Formula, Symmetry, System, Theory, Remark, Result
ordered In₀.₇₅Al₀.₂₅N, "Pmm2, #25", -, hybrid DFT (HSE06), -, computed largest eigenvalue gap in the neighborhood of the Fermi level 1.261 eV; computed energy gap between occupied and unoccupied states 1.261 eV
PtTe, "R3̄m, #166", "Ca_Pt center, 3.85% Ca-doped", rVV10, -, DOS within ~0.4 eV of EF 0.526 states/eV per atom
KGaH, "C2/m, #12", "Ba_K center, 1/24 substitution", DFT-PBEsol, doubtful, net spin magnetic moment per cell 0.225 Bohr magnetons; maximum local spin moment 0.008 Bohr magnetons
Ni₂Sn₃, -, "thin film exposing the (0001) face, thickness of about 12 Å, with substitution of the outermost Sn by Ge", DFT-PBEsol, -, mean nearest-neighbor separation 2.538 Å; geometric thickness (center to center of the outermost atoms) 9.939 Å; distance from a substituted site to the nearest host atom in the film 2.477 Å
TiPt₆Ga, "P4/mmm, #123", "Fe_Pt center (next to 2 Ga, 8 Pt and 2 Ti), 1/24 substitution", DFT (r2SCAN), -, DOS within ~0.4 eV of EF 0.422 states/eV per atom; spin polarization around the Fermi energy -11.93 %; net spin magnetic moment per cell 4.023 Bohr magnetons; maximum local spin moment 3.208 Bohr magnetons
Ca2YGa6, P6/mmm, "(10-10) surface, 12.7 Å film", WC, -, computed band-gap energy 0.00 eV
CuCoS2, R-3m, -, DFT (r2SCAN), -, atomic volume 16.0 Å³ per atom
In₃Ga₂AlAs₆, "P2, #3", -, hybrid DFT (HSE06), -, computed largest eigenvalue gap in the neighborhood of the Fermi level 0.905 eV; computed energy gap between occupied and unoccupied states 0.905 eV
TiRh2Ge, I4/mmm, -, SG4, -, computed band-gap energy 0.00 eV
Rb₂Li₂PbO₄(010) surface, "C2/m, #12", d_slab = 3.4 Å, EV93, -, EA 1.86 eV
WNbPt₂, "C2/m, #12", -, SCAN, -, DOS within ~0.4 eV of EF 0.613 states/eV per atom
Y₅NiAu₄(101) surface, "P4/mmm, #123", d_slab = 13.8 Å, DFT-PBEsol, -, workfunction 3.57 eV
Ni₂Si₃, "P6₃/mmc, #194", "Co_Ni center, 1/12 substitution", DFT (r2SCAN), -, DOS within ~0.4 eV of EF 0.278 states/eV per atom
Ti₂InN MAX phase, -, "Hf_Ti center, 1/16 substitution", DFT (r2SCAN), -, DOS within ~0.4 eV of EF 0.503 states/eV per atom
ZnCN2, R-3m, "(11-20) surface, 9.7 Å film", DFT-PBEsol, -, surface formation energy 0.43 J/m^2
Y₃Co₂Ni(110) surface, "P4/mmm, #123", d_slab = 7.0 Å, hybrid DFT (HSE06), doubtful: it includes the strain energy of another functional's geometry, surface formation energy 1.36 J/m^2
Rh₄NiZn, -, "thin film exposing the (100) face, around 13 Å in thickness, indices relative to the ordered structure's axes, outermost Ni exchanged for Fe", DFT (r2SCAN), -, DOS within ~0.2 eV of EF 1.163 states/eV per atom; spin polarization around the Fermi energy 2.87 %; maximum local spin moment 3.444 Bohr magnetons
Pb₆S₅(110) surface, "C2/m, #12", d_slab = 17.6 Å, hybrid DFT (HSE06), -, DOS within ~0.2 eV of EF 0.237 states/eV per atom
BaCaRuAlO6, F-43m, -, hybrid DFT (HSE06), not the ground state, crystal density 5.791 g/cm^3; mean nearest-neighbor separation 2.085 Å; a-axis lattice constant 7.722 Å; average distance from Ba to its 12 nearest neighbors 2.730 Å; average distance from Ca to its 12 nearest neighbors 2.730 Å
VO₂(010) surface, "P1̄, #2", d_slab = 5.0 Å, DFT-PBEsol, -, magnetization M 0.33 μB/atom
CuAlTe₂, "I4̄2d, #122", -, BEEF-vdW, -, atomic volume 28.7 Å³ per atom
Y₂Rh₃Si, "R3̄m, #166", "V_Si⁰ center, 24 atoms/cell", hybrid DFT (HSE06), -, DOS within ~0.4 eV of EF 0.373 states/eV per atom
perovskite KNiF₃, "Pm3̄m, #221", "V_K⁰ center, 40 atoms/cell", vdW-DF2, doubtful, net spin magnetic moment per cell 0.002 Bohr magnetons; maximum local spin moment 1.646 Bohr magnetons
Ag₂In(010) surface, "Pnma, #62", d_slab = 4.2 Å, r²SCAN+SOC, -, computed band-gap energy 0.00 eV